Computed values

[r2SCAN+rVV10//rev-vdW-DF2] the reaction Ru(dmbd)* → Ru(CH3C(CH)C(CH2)CH3)* + H* on Ru(10-15), dmbd: 2,3-dimethylbutadiene (remark: the same calculation in rev-vdW-DF2 missed its lab check): activation barrier relative to the adsorbed reactant = 0.70 eV
[rev-vdW-DF2] BBB(ads) → B2(ads) + B(ads) on the Ir(111) surface (remark: this method missed its lab check): activation barrier relative to the adsorbed reactant = 0.67 eV
[r2SCAN+rVV10//rev-vdW-DF2] the reaction star-C4* → CCC* + C* on Ni/Si-terminated NiSi(111), star-C4: three bare carbon atoms around a fourth (remark: the same calculation in rev-vdW-DF2 missed its lab check; the surface itself rearranges): activation barrier relative to the adsorbed reactant = 1.33 eV
[optB88-vdW//rev-vdW-DF2] reaction Mo(EtCp)* → Mo* + (EtCp)* on Mo(110) (remark: the same calculation in rev-vdW-DF2 missed its lab check): activation barrier relative to the adsorbed reactant = 0.18 eV
[optB88-vdW//rev-vdW-DF2] the reaction CH3CH2C* → CH3CHC* + H* on Si-terminated C54-TiSi2(111) (remark: the same calculation in rev-vdW-DF2 missed its lab check): activation barrier relative to the adsorbed reactant = 0.61 eV
[optB88-vdW//rev-vdW-DF2] reaction acac* → CH3C(O)CHC(CH2)O* + H* on Si-terminated MnP-type RhSi(011) (axes b < a < c), acac: acetylacetonate (remark: the same calculation in rev-vdW-DF2 missed its lab check): activation barrier relative to the adsorbed reactant = 0.51 eV
[r2SCAN+rVV10//rev-vdW-DF2] H abstraction from adsorbed BHOC(CH3)(CHC(CH3)(O)), giving BOC(CH3)(CHC(CH3)(O))* + H*, on Rh(211) (remark: the same calculation in rev-vdW-DF2 missed its lab check; a bond is so stretched that an adsorbate may be little more than its pieces; the slab's lower magnetic state isn't used): activation barrier relative to the adsorbed reactant = 0.00 eV
[optB88-vdW//rev-vdW-DF2] the reaction Sc(C2H5)Cl2* → Sc(C2H4)Cl2* + H* on Al/Sc-terminated Al3Sc(111) (remark: the same calculation in rev-vdW-DF2 missed its lab check; the barrier may be too low, as DFT didn't follow the whole path): activation barrier relative to the adsorbed reactant = 0.81 eV
[rev-vdW-DF2] reaction cyclo[CH2CH2CHCHCH]* → CpH* + H* on Si-terminated hexagonal MoSi2(10-11) (remark: this method missed its lab check): activation barrier relative to the adsorbed reactant = 0.98 eV
[r2SCAN+rVV10//rev-vdW-DF2] BHN(CH3)2(ads) → BN(CH3)2(ads) + H(ads) on the W(110) surface (remark: the same calculation in rev-vdW-DF2 missed its lab check): activation barrier relative to the adsorbed reactant = 0.34 eV
[rev-vdW-DF2] AlFI2(a) → AlI2(a) + F(a) on CoAl(110)-Al/Co (remark: this method missed its lab check; an adsorbate has partly split; the barrier may be too low, as DFT didn't follow the whole path): activation barrier relative to the adsorbed reactant = 1.81 eV
[RPBE//rev-vdW-DF2] fragmentation of surface-bound MoO2(NH2)Br into surface-bound MoO2Br and NH2 on the (001) face of beta-Mo2N terminated by molybdenum and nitrogen: activation barrier relative to the adsorbed reactant = 0.90 eV